DFT results

oxygen vacancy with 2 incorporated hydrogen atoms near the interface of monoclinic HfO2(001) on amorphous SiO2, 2.0 Å into the a-SiO2 from interface 1 / DFT (r2SCAN) (remark: one site in one model; the same calculation in HSE06 missed its lab check) / transition level above valence band of monoclinic HfO2 (+2/0): 3.23 eV